Computed values

At the PBEsol on r2SCAN geometries level, Si migration by the vacancy mechanism in VN [P-6m2] (on N's site, paired with a vacancy of N) (remark: not checked against measurements; a structure wasn't relaxed in its final electronic state) shows an Eb(solute–vacancy), with Eb > 0 for attraction of 0.45 eV.
According to optB86b-vdW on r2SCAN geometries, Re migration by the vacancy mechanism in ScAl [Pm-3m] (starting from Re on Sc's site and a vacancy of Sc, whose lowest pair has Re moved to Al's site) (remark: not checked against measurements; the host rearranges differently round the pair and the lone vacancy) has an Eb(solute–vacancy), with Eb > 0 for attraction of 0.89 eV.
At the DFT-r2SCAN level, Mn diffusing by the vacancy mechanism in Ni2Si [Pnma] (Ni-site species + V_Ni pair, cell setting with b < a < c) (remark: not checked against measurements) shows an Eb(solute–vacancy), with Eb > 0 for attraction of 0.15 eV.
According to optB86b-vdW on r2SCAN geometries, In diffusing by the vacancy mechanism in Ta2C [P-3m1] (on the Ta sublattice, in a pair with one Ta vacancy) (remark: not checked against measurements) has an Eb(solute–vacancy), with Eb > 0 for attraction of 1.05 eV.
At the DFT-r2SCAN level, Ga migration by the vacancy mechanism in MoC [P-6m2] (on Mo's site, paired with a vacancy of Mo) (remark: not checked against measurements; the host rearranges differently round the pair and the lone vacancy) shows an Eb(solute–vacancy), with Eb > 0 for attraction of 0.74 eV.
At the DFT-r2SCAN level, Si diffusing by the vacancy mechanism in ZrC [Fm-3m] (on the Zr sublattice, in a pair with one Zr vacancy) (remark: not checked against measurements) shows an Eb(solute–vacancy), with Eb > 0 for attraction of 2.74 eV.
At the PBEsol on r2SCAN geometries level, Hf diffusing by the vacancy mechanism in Al2Au [Fm-3m] (on the Al sublattice, in a pair with one Al vacancy) (remark: not checked against measurements) shows an Eb(solute–vacancy), with Eb > 0 for attraction of 0.10 eV.
At the DFT-r2SCAN level, Ag diffusing by the vacancy mechanism in Nb4N3 [I4/mmm] (on the Nb sublattice, in a pair with one Nb vacancy) (remark: not checked against measurements) shows an Eb(solute–vacancy), with Eb > 0 for attraction of 0.47 eV.
At the PBEsol on r2SCAN geometries level, Be diffusing by the vacancy mechanism in Al3Ru2 [I4/mmm] (on the Ru sublattice, in a pair with one Ru vacancy) (remark: not checked against measurements) shows an Eb(solute–vacancy), with Eb > 0 for attraction of 0.40 eV.
According to PBEsol on r2SCAN geometries, Li diffusing by the vacancy mechanism in RuSi [Pm-3m] (on the Si sublattice, in a pair with one Si vacancy) (remark: not checked against measurements; may not be converged with the cell's size) has an Eb(solute–vacancy), with Eb > 0 for attraction of -0.40 eV.
According to DFT-r2SCAN, Mn migration by the vacancy mechanism in IrSi [Pnma] (on Ir's site, paired with a vacancy of Ir, axes b < a < c) (remark: not checked against measurements) has an Eb(solute–vacancy), with Eb > 0 for attraction of 0.05 eV.
According to RPBE on r2SCAN geometries, Ni diffusing by the vacancy mechanism in NbSi2 [P6222] (on the Si sublattice, in a pair with one Si vacancy) (remark: not checked against measurements) has an Eb(solute–vacancy), with Eb > 0 for attraction of -0.02 eV.
At the DFT-r2SCAN level, Bi diffusing by the vacancy mechanism in WSi2 [I4/mmm] (on the Si sublattice, in a pair with one Si vacancy) (remark: not checked against measurements; may not be converged with the cell's size) shows an Eb(solute–vacancy), with Eb > 0 for attraction of 1.35 eV.
According to optB86b-vdW on r2SCAN geometries, Ir diffusing by the vacancy mechanism in Pd2Si [P-62m] (on the Pd sublattice, in a pair with one Pd vacancy) (remark: not checked against measurements) has an Eb(solute–vacancy), with Eb > 0 for attraction of 0.19 eV.
According to DFT-r2SCAN, Y diffusing by the vacancy mechanism in TiSi2 [Fddd] (substitutional on the Ti site, paired with V_Ti, lattice parameters a < b < c) (remark: not checked against measurements) has an Eb(solute–vacancy), with Eb > 0 for attraction of 0.23 eV.
According to DFT-r2SCAN, vanadium diffusing by the vacancy mechanism in Al3Ni2 [P-3m1] (on the Al sublattice, in a pair with one Al vacancy) (remark: not checked against measurements) has an Eb(solute–vacancy), with Eb > 0 for attraction of 0.08 eV.